Simulation summary

According to MACE-MPA-0 (machine-learned potential), the (110) surface of Cd2Sn3O8 (C2/m) (10.9 Å film) has a surface formation energy of 0.93 J m⁻².

According to PW91, a (110)-oriented ordered W0.5Mo0.5Ge0.5Si1.5 surface (#99) (film 9.2 angstroms in thickness) (remark: doubtful: it includes the strain energy of another functional's geometry) has a surface formation energy of 2.05 J m⁻².

According to GGA-PBEsol, a (001)-oriented ordered Zr0.5Ti0.5O2 surface (#13) (film 10.2 angstroms in thickness) has a surface formation energy of 1.09 J m⁻².

According to CHGNet 0.3.0 (machine-learned potential), a (0001)-oriented CrSi2-type NbGe2 surface (film 11.4 angstroms in thickness) has a surface formation energy of 0.70 J m⁻².

According to GGA-PBE, the (11-20) surface of YSeH (P-6m2) (7.6 Å film) (remark: doubtful: it includes the strain energy of another functional's geometry) has a surface formation energy of 0.99 J m⁻².

At the GGA-PBE level, a (110)-oriented chalcopyrite CuInSe2 surface (#122) (film 6.2 angstroms in thickness) shows a surface formation energy of 0.30 J m⁻².

At the PET-OMAD-S (machine-learned potential) level, a (001)-oriented RuPtGeSi surface (#4) (film 9.9 angstroms in thickness) shows a surface formation energy of 1.80 J m⁻².

At the r²SCAN+rVV10 level, the (11-20) surface of TaWC (P3m1) (4.6 Å film) shows a surface formation energy of 3.89 J m⁻².

At the GGA-PBE level, a (11-20)-oriented GeSiCSn surface (#156) (film 5.6 angstroms in thickness) (remark: doubtful: it includes the strain energy of another functional's geometry) shows a surface formation energy of 0.92 J m⁻².

At the GGA-PBE level, a (001)-oriented ReSTe surface (#216) (film 5.0 angstroms in thickness) (remark: doubtful: it includes the strain energy of another functional's geometry) shows a surface formation energy of 0.47 J m⁻².

According to optB88-vdW, the (110) surface of HfSnS4 (Imma) (7.7 Å film) (remark: doubtful: it includes the strain energy of another functional's geometry) has a surface formation energy of 0.53 J m⁻².

According to PET-OMAD-S+D3(BJ) (machine-learned potential), a (010)-oriented BaNCSCl surface (#11) (film 6.9 angstroms in thickness) has a surface formation energy of 0.47 J m⁻².